First-principles data

- I-precovered (5.9 atoms/nm²), Si-terminated C54-TiSi2(111) with adsorbed SiH2Cl, in-plane cell area 1.36 nm²: rev-vdW-DF2 (remark: the layer has a lower arrangement that the search missed) shortest silicon-silicon bond from adsorbate to surface 2.40 angstrom, r_max(Si–H), adsorbate-internal bonds 1.50 angstrom, Si–Cl bond length in the adsorbate 2.08 angstrom
- amorphous SiO2 with a surface fluorine density of 4.1 nm⁻², C atom (bonded to 3 H and C; one of 2 alike) of intact adsorbed Hf(MeCp)2Me(OMe), coverage = 0.69/nm2: r2SCAN ΔSCF on r2SCAN+rVV10 geometries (remark: not checked against measurements; one small patch, and a learned potential made the glass; the surface is metastable, as it has a lower form; partly dissociated, with a bond stretched by over 18%) core-level C 1s binding-energy shift (relative to C bonded to 3 H and C in gaseous Hf(MeCp)2Me(OMe)) 0.23 eV, initial-state part of the C 1s shift (relative to C bonded to 3 H and C in gaseous Hf(MeCp)2Me(OMe)) 0.82 eV, final-state (screening) part of the C 1s shift (relative to C bonded to 3 H and C in gaseous Hf(MeCp)2Me(OMe)) -0.59 eV
- a-GaZnO (Ga:Zn = 2:1), Ga atom (with a share of the trapped electrons; neighbours O at 1.85, 1.86 and 1.93 Å; nearest metal Ga at 2.47 Å; 4.62 Å from the defect) at interstitial H (charge -1; as a hydroxyl; nearest metals Ga at 2.5 Å, Ga at 2.7 Å, Ga at 3.1 Å, Ga at 3.3 Å and Ga at 3.3 Å): DFT (r2SCAN) (remark: a learned potential made the glass; metals trap two of the electrons; includes a lasting rearrangement of the glass) increase in s-electron count within the atomic sphere relative to the same atom without the defect 0.06
- Mo3Si (Pm-3n), free-standing 1.16 nm thick (100) film, 9 atomic layers, both faces Mo/Si-terminated, 300 K, current along the more conductive in-plane <100> axis: PBEsol on rescaled r2SCAN geometries (remark: not checked against measurements) ballistic-limit G/W (chemical potential shift Δμ = -0.2 eV) 12.3 G₀/nm, ballistic-limit G/W (chemical potential shift Δμ = -0.1 eV) 11.8 G₀/nm, ballistic-limit G/W (chemical potential shift Δμ = +0.1 eV) 13.0 G₀/nm, ballistic-limit G/W (chemical potential shift Δμ = +0.2 eV) 13.4 G₀/nm